Q: What does AM05 give for neutral antisite tin on the ruthenium sublattice (Sn_Ru) in Ti3Ru2Sn3 (space group No. 189) (calculated in a cell of 24 atoms)?
A: The DOS within ~0.4 eV of EF is 0.667 states/eV per atom.

Task: estimate the r2SCAN meta-GGA result for La3Co (space group No. 62).
Answer: DOS within ~0.4 eV of EF 1.061 states/eV per atom